First-principles data

- 1T-TaSe2 (space group P-3m1), atomically thin sheet, 4 ML: PBE+D3(BJ) avg. NN distance r_NN 2.595 angstrom, thickness d from the bottommost to the topmost atom 21.79 angstrom, avg. interlayer spacing 6.144 angstrom
- NiTe, (10-10) film, about 10 Å thick, with Se for the outermost Te: GGA-PBEsol avg. NN distance r_NN 2.534 angstrom, thickness d from the bottommost to the topmost atom 8.555 angstrom, minimum distance d_min from a substitution site to any atom in the rest of the slab 2.533 angstrom